Mn2Rh6B (Fm-3m), (111) slab, t_film = 13.4 Å by DFT-PBEsol → γ_surf 2.4 J/m^2
B2 VRu, Cr dopant on a vanadium site, substitution level 1/16 by PET-OMat-S (machine-learned potential) → ΔE_sub 0.5 eV
K2LaReN4 (I-4) by DFT-PBEsol (remark: without LO-TO splitting) → highest optical phonon frequency at Γ 949 1/cm
L12 TiPt3 by DFT (r2SCAN) → N(E) within ~0.4 eV of EF 0.672 states/eV per atom
BaCuP2O7 (P-1), neutral O vacancy (site 2 of 7), 44-atom supercell, referenced to the pure elements by r2SCAN+D3(BJ) (remark: doubtful: it includes the strain energy of another functional's geometry) → E_form 4.7 eV
CePtZn (Pnma), (001) surface, 4.0 Å film by DFT-PBEsol → average nearest-neighbor distance 2.599 Å, z_max − z_min of the slab's atomic positions 3.600 Å, min. internuclear distance 2.472 Å
Ta3C2 (R-3c), (10-11) slab, t_film = 4.5 Å by DFT (r2SCAN) → γ_surf 3.2 J/m^2
TiPt3Se8 (P2/m) by r2SCAN+D3(BJ) → lattice parameter a 6.341 Å, unit-cell parameter b 3.687 Å, cell parameter along the c axis 11.09 Å, crystal density 8.099 g/cm^3, average nearest-neighbor distance 2.522 Å, lattice parameter β (conventional cell) 90.45 deg
BaSn5Te6 (C2/m), (010) slab, t_film = 20.4 Å by hybrid DFT (HSE06) → calculated Eg (direct) 0.783 eV
MgLa2Co2 (Immm), (010) slab, t_film = 5.7 Å by DFT (r2SCAN) → N(E) within ~0.2 eV of EF 0.727 states/eV per atom
Ga3NAs2 (C2221), In substituting for Ga (next to 2 N), 1 in 12 by DFT-PBEsol (remark: doubtful: it relaxed to a cell whose proportions differ from the given one's by over 8%) → calculated electronic gap between occupied and empty levels 0.089 eV
Cu2CdSiSe2Te2 (C2), Bi dopant on a Si site, substitution level 1/5 by DSH → calculated maximum bandgap in the neighbourhood of the Fermi energy 0.798 eV, maximum local spin moment 0.160 μ_B